Formula	System	Method	Remark	Average length of the stretching bonds [Å]	k_∥ (Cartesian, interatomic, along the bond) [eV/Å²]
amorphous SiO₂ surface with 4.1 OH groups per nm²	band of the symmetric C-H stretch of CH3 bonded to Si (3 modes per cell) at the reacting site after the step O-H* + SiMe3Cl → O-SiMe3* + HCl, 1.5 nm² surface cell	r2SCAN+rVV10	one small patch, and a learned potential made the glass; the product may have lower forms	1.095	29.9